We ran r2SCAN+rVV10 with HSE06 band edges on Co on Zn's site in MgZnSe2 in P-4m2 (an ordered alloy) (remark: this method missed its lab check) and found that its q<sub>max</sub> (stable charge states) is 1 e and its q<sub>min</sub> (lowest stable charge state) is -1 e.
We ran DD-RSH-CAM on interstitial Pd in Pb2ZrTiO6 in R3m (remark: a further charge may be stable; a lower state may be missing; this method missed its lab check) and found that its q<sub>max</sub> (stable charge states) is 4 e and its q<sub>min</sub> (lowest stable charge state) is 0.00 e.
When an interstitial Na atom (Na<sub>i</sub>) in galena (PbS) in #225 is calculated with DD-RSH-CAM (remark: a lower state may be missing; this method missed its lab check), the q<sub>max</sub> (stable charge states) is 1 e and the q<sub>min</sub> (lowest stable charge state) is 0.00 e.
We ran r2SCAN with HSE06 band edges on Li on Te's site in alpha-TeO2 in P41212 (remark: a further charge may be stable) and found that its q<sub>max</sub> (stable charge states) is -1 e and its q<sub>min</sub> (lowest stable charge state) is -3 e.
When an O-for-P substitution (OP) in tetragonal ordered In<sub>0.5</sub>Al<sub>0.5</sub>P in #115 is calculated with r2SCAN with HSE06 band edges (remark: a further charge may be stable; this method missed its lab check), the q<sub>max</sub> (stable charge states) is 1 e and the q<sub>min</sub> (lowest stable charge state) is -1 e.
We ran DD-RSH-CAM on an interstitial Pd atom (Pd<sub>i</sub>) in α-quartz SiO<sub>2</sub> (remark: a lower state may be missing; a charge may not be stable; the carriers may be the host's own; this method missed its lab check) and found that its q<sub>max</sub> (stable charge states) is 3 e.
We ran DD-RSH-CAM on a Nb-for-Bi substitution (NbBi) in alpha-Bi<sub>2</sub>Se<sub>3</sub> (remark: a further charge may be stable; this method missed its lab check) and found that its q<sub>max</sub> (stable charge states) is 2 e and its q<sub>min</sub> (lowest stable charge state) is 0.00 e.
When a Ni-for-Ga substitution (NiGa) in luzonite-type Ga<sub>0.75</sub>Al<sub>0.25</sub>As (ordered alloy) is calculated with r2SCAN with HSE06 band edges (remark: this method missed its lab check), the q<sub>max</sub> (stable charge states) is 0.00 e.
We ran r2SCAN with HSE06 band edges on Rh on Ge's site in rutile GeO2 in P42/mnm and found that its q<sub>max</sub> (stable charge states) is 1 e and its q<sub>min</sub> (lowest stable charge state) is -1 e.
When an interstitial Fe atom (Fe<sub>i</sub>) in MgAl<sub>2</sub>O<sub>4</sub> spinel is calculated with DD-RSH-CAM (remark: a lower state may be missing; a charge may not be stable; the carriers may be the host's own; this method missed its lab check), the q<sub>max</sub> (stable charge states) is 4 e.
We ran DFT-HSE06 on an I-for-P substitution (IP) in zinc-blende GaP in #216 (remark: a further charge may be stable) and found that its q<sub>max</sub> (stable charge states) is 2 e and its q<sub>min</sub> (lowest stable charge state) is 0.00 e.
When a Zr-for-Al substitution (ZrAl) in cubic ordered AlSb<sub>0.75</sub>As<sub>0.25</sub> in #215 (ordered alloy) is calculated with DD-RSH-CAM (remark: a further charge may be stable; this method missed its lab check), the q<sub>max</sub> (stable charge states) is 1 e and the q<sub>min</sub> (lowest stable charge state) is 0.00 e.
When Pt on Ga's site in Ga3AlP4 in P-43m (an ordered alloy) is calculated with DD-RSH-CAM, the q<sub>max</sub> (stable charge states) is 1 e.
When a Br-for-O substitution (BrO) in α-MoO<sub>3</sub> in #62 (Wyckoff position 4c, coordinated by 1 Mo at an average distance of 1.67 Å) is calculated with DFT-HSE06 (remark: a lower state may be missing; a further charge may be stable; this method missed its lab check), the q<sub>max</sub> (stable charge states) is 1 e and the q<sub>min</sub> (lowest stable charge state) is 0.00 e.
When a Na-for-Zn substitution (NaZn) in cubic ordered Mg<sub>0.125</sub>Zn<sub>0.875</sub>Se in #216 (site 24g of an ordered alloy, 4 Se neighbours, ⟨d⟩ = 2.46 Å) is calculated with r2SCAN with HSE06 band edges (remark: a further charge may be stable; this method missed its lab check), the q<sub>max</sub> (stable charge states) is 0.00 e and the q<sub>min</sub> (lowest stable charge state) is -1 e.
We ran DD-RSH-CAM on Rh on Al's site in InAl3P4 in P-43m (an ordered alloy) (remark: a charge may not be stable) and found that its q<sub>max</sub> (stable charge states) is 2 e.
We ran DFT-HSE06 on an interstitial Ar atom (Ar<sub>i</sub>) in tetragonal Zn<sub>2</sub>SnO<sub>4</sub> in #91 (remark: the carriers may be the host's own; a lower state may be missing; the guest may have taken a host atom's site; a further charge may be stable; this method missed its lab check) and found that its q<sub>max</sub> (stable charge states) is 2 e.
We ran dielectric-dependent range-separated hybrid r2SCAN on As_Mo in free-standing monolayer 2H-MoS<sub>2</sub> and found that its upper end of the range of stable charges is 1 e and its q<sub>min</sub> (stable charge states) is -1 e.
When Au on Al's site in YAG (Y3Al5O12) in Ia-3d (on the 24d site with 4 O neighbours at a mean 1.77 Å) is calculated with r2SCAN with HSE06 band edges (remark: a charge may not be stable; the carriers may be the host's own), the q<sub>max</sub> (stable charge states) is 3 e.
When a Nb-for-As substitution (NbAs) in α-As<sub>2</sub>Se<sub>3</sub> (4e Wyckoff site, 3 Se neighbours, mean distance 2.43 Å) is calculated with DFT-HSE06, the q<sub>max</sub> (stable charge states) is 2 e and the q<sub>min</sub> (lowest stable charge state) is -2 e.
When a Nb-for-Al substitution (NbAl) in cubic ordered In<sub>0.75</sub>Al<sub>0.25</sub>As in #215 (ordered alloy) is calculated with DFT-HSE06 (remark: a charge may not be stable), the q<sub>max</sub> (stable charge states) is 2 e.